Computed values

Compound & System & Functional & Remark & Result \\
\hline
TiI4 adsorbed on hydroxylated anatase TiO2(001), with 4.7 terminal OH per nm² & coverage 0.78 per nm², intact & rev-vdW-DF2//r2SCAN+rVV10 & not checked against measurements; the real surface's reconstruction is left out & binding energy to the surface (negative if bound) -0.51 eV \\
amorphous InGaZnO4 (cooled at 3 K/ps) & In atom (neighbours O at 2.05, 2.13, 2.14, 2.17 and 2.41 Å; nearest metal Ga at 3.05 Å; 3.35 Å from the defect) at interstitial H (charge 0; as H on metal; nearest metals Zn at 1.8 Å, Ga at 2.7 Å, Zn at 2.8 Å, Ga at 3.1 Å and Ga at 3.2 Å) & HSE06 on r2SCAN geometries & a learned potential made the glass; this form is never the stable one in HSE06 & s-like net spin within the atom's PAW radius -0.001 electrons; p-orbital spin population in the atom's PAW sphere -0.001 electrons; atomic d spin population ρd within the PAW radius 0.000 electrons \\